{"formula": "Q³ α-cristobalite SiO2(101) surface (4.9 SiOH nm⁻²)", "case": "band of the skeletal bend at CH bonded to two C and O (mixed with the rock of CH3 bonded to C; skeletal bend at Hf bonded to two Cl and three O; 2 modes per cell) at the reacting site after the step O-HfCl3* + iPrOH → O-HfCl2(OiPr)* + HCl (earlier: HfCl4 binds at O-H and loses Cl as HCl), cell area 1.6 nm²", "xc": "rev-vdW-DF2", "remark": "not checked against measurements; the product may have lower forms", "infrared intensity (per cell, field normal to the surface) [km/mol]": 13}
{"formula": "β-Si3N4(0001) with 6.0 OH and 6.0 NH per nm²", "case": "band of the symmetric C-H stretch of CH3 bonded to Si (3 modes per cell) at the reacting site after the step O-H* + SiMe3(NMe2) → O-SiMe3* + HNMe2, 1.5 nm² cell", "xc": "rev-vdW-DF2", "remark": "not checked against measurements; the product may have lower forms", "infrared intensity (per cell, field normal to the surface) [km/mol]": 2.7}
{"formula": "hydroxylated monoclinic HfO2(-111), with 2.3 terminal OH and 2.3 bridging OH per nm²", "case": "band of the bend of OH bonded to two Hf (the higher in wavenumber of 2 such; 2 modes per cell) at the reacting site before the step O-H* + MoF6 → O-MoF5* + HF, 1.3 nm² cell", "xc": "PBEsol", "remark": "not checked against measurements; other bonds also changed, which the equation doesn't show", "infrared intensity (per cell, field normal to the surface) [km/mol]": 0.7}
{"formula": "otherwise H-covered Si(001)-2×1", "case": "band of the symmetric Si-B stretch of BH2 bonded to two Si (one mode per cell) at the reacting site after the step B2H6(g) → BH3* + BH3(g) (at the two atoms of one dimer (bare Si and bare Si)), 2.4 nm² cell", "xc": "r2SCAN+rVV10", "remark": "not checked against measurements; the product may have lower forms", "infrared intensity (per cell, field normal to the surface) [km/mol]": 0.2}
{"formula": "a-InGaZnO4 terminated by OH at an areal density of 6.9 nm⁻²", "case": "band of the In-O stretch of OH bonded to Al and In (mixed with the skeletal bend at Al bonded to two C and two O; one mode per cell) at the reacting site after the step O-H* + AlMe3 → O-AlMe2* + CH4, cell area 1.2 nm²", "xc": "rev-vdW-DF2", "remark": "not checked against measurements; one small patch, and a learned potential made the glass; the product may have lower forms", "infrared intensity (per cell, field normal to the surface) [km/mol]": 1.5}
{"formula": "clean Ru(0001)", "case": "band of the Ru-O stretch of O bonded to Mo and Ru (mixed with the Mo-Cl stretch of Cl bonded to Mo; the higher in wavenumber of 2 such; one mode per cell) at the reacting site before the step MoO2Cl* → MoO2* + Cl* (earlier: MoO2Cl2 dissociates at its bond to Cl), cell area 1.0 nm²", "xc": "PBEsol", "remark": "not checked against measurements", "infrared intensity (per cell, field normal to the surface) [km/mol]": 17}